Q: What does r2SCAN ΔSCF on r2SCAN+rVV10 geometries give for a Cl atom (bonded to Ta; Cl-Ta 2.26 Å) of intact adsorbed TaCl5 on bare Ge(100), with buckled dimers (p(2×2)) (coverage 0.78 per nm²) (remark: not checked against measurements; less sure, as electrons probably drifted into a level that the hole pulls down)?
A: The Cl 2p3/2 CLS relative to gas-phase TaCl5 (Cl bonded to Ta, averaged over 5 atoms) is -1.65 eV and the ΔBE_final(Cl 2p3/2) vs. Cl bonded to Ta in gas-phase TaCl5, averaged over 5 atoms of this kind is -1.72 eV.

Q: What does RPBE ΔSCF on r2SCAN+rVV10 geometries give for a Cl atom (bonded to Al, and to W of the surface) of intact adsorbed AlMe2Cl on bare W(110) slab (surface coverage 0.88 nm⁻²) (remark: not checked against measurements; at best metastable, as a reacted form is lower)?
A: The core-level Cl 2p3/2 binding-energy shift (relative to Cl bonded to Al in gaseous AlMe2Cl, after adding the adsorbate-free surface's work function) is -1.62 eV.

Task: estimate the HSE06 ΔSCF on r2SCAN+rVV10 geometries result for a Cl atom (bonded to Cl, and to Ga of the surface) of intact adsorbed Cl2 on bare In0.5Ga0.5As(110) surface (surface coverage 0.69 nm⁻²) (remark: not checked against measurements; the alloy is an ordered stand-in; at best metastable, as a reacted form is lower; less sure, as electrons probably drifted into a level that the hole pulls down).
Answer: Cl 2p3/2 core-level shift with respect to Cl bound to another Cl in gaseous Cl2 -3.99 eV

Task: estimate the PBEsol ΔSCF on r2SCAN+rVV10 geometries result for a Cl atom (in Cl2Zr; bonded to Zr) of the adsorbed product of the step O-H* + O-ZrCl3* → (O)2ZrCl2* + HCl (earlier: ZrCl4 binds at O-H and loses Cl as HCl) on amorphous InGaZnO4 with a surface OH density of 6.9 nm⁻² (surface coverage 0.86 nm⁻²) (remark: not checked against measurements; one small patch, and a learned potential made the glass; the surface is metastable, as it has a lower form; the product may have lower forms).
Answer: E_B(Cl 2p3/2) − E_B(Cl 2p3/2, Cl bonded to Zr in ZrCl4 gas) -3.32 eV

Task: estimate the PBEsol ΔSCF on r2SCAN+rVV10 geometries result for a Cl atom (bonded to Ti; one of 2 alike) of intact adsorbed TiCl4 on clean m-HfO2(001) (surface coverage 0.95 nm⁻²) (remark: not checked against measurements; the surface is metastable, as it has a lower form; at best metastable, as a reacted form is lower).
Answer: E_B(Cl 2p3/2) − E_B(Cl 2p3/2, Cl bonded to Ti in TiCl4 gas) -1.60 eV

Task: estimate the PBEsol ΔSCF on r2SCAN+rVV10 geometries result for a Cl atom (bonded to 2 Zr of the surface) of reacted GeCl4 (split into Cl3Ge (on O and Zr) and Cl (on Zr)) on clean m-ZrO2(-111) (surface coverage 0.75 nm⁻²) (remark: not checked against measurements; other products may be lower).
Answer: E_B(Cl 2p3/2) − E_B(Cl 2p3/2, Cl bonded to Ge in GeCl4 gas) -3.15 eV

Task: estimate the r2SCAN ΔSCF on r2SCAN+rVV10 geometries result for a Cl atom (in Cl2Mo; bonded to Mo, and to 3 Ta of the surface) of reacted MoCl5 (split into Cl2Mo (on Ta) and 3 × Cl (on Ta)) on bare θ-TaN(0001), ending in Ta (surface coverage 1.12 nm⁻²) (remark: not checked against measurements; the surface is metastable, as it has a lower form; other products may be lower).
Answer: Cl 2p3/2 binding energy shift relative to Cl bonded to H in gas-phase HCl (work function of the adsorbate-free surface added) -1.58 eV, Cl 2p3/2 BE shift, initial-state part (adsorbate-free surface WF added, reference: Cl bonded to H in gas-phase HCl) 2.65 eV and electronic relaxation part of the work-function-corrected chlorine 2p3/2 XPS shift vs. Cl attached to H in HCl vapour (Φ of the adsorbate-free surface added) -4.23 eV

Q: What does r2SCAN ΔSCF on r2SCAN+rVV10 geometries give for a Cl atom (bonded to 3 Co of the surface; one of 2 alike) of reacted WCl6 (split into Cl4W (on Co) and 2 × Cl (on Co)) on bare Co(0001) slab (surface coverage 1.19 nm⁻²) (remark: not checked against measurements; other products may be lower)?
A: The Cl 2p3/2 binding energy shift relative to Cl bonded to W in gas-phase WCl6 (work function of the adsorbate-free surface added) is -2.11 eV, the Cl 2p3/2 BE shift, initial-state part (adsorbate-free surface WF added, reference: Cl bonded to W in gas-phase WCl6) is 0.12 eV and the electronic relaxation part of the work-function-corrected chlorine 2p3/2 XPS shift vs. Cl attached to W in WCl6 vapour (Φ of the adsorbate-free surface added) is -2.23 eV.

Task: estimate the PBEsol ΔSCF on r2SCAN+rVV10 geometries result for a Cl atom (bonded to 3 Ti of the surface; one of 2 alike) of reacted HfCl4 (split into Cl2Hf (on Ti) and 2 × Cl (on Ti)) on bare Ti(0001) (coverage 0.84 per nm²) (remark: not checked against measurements; other products may be lower).
Answer: Cl 2p3/2 binding energy shift relative to Cl bonded to Hf in gas-phase HfCl4 (work function of the adsorbate-free surface added) -2.03 eV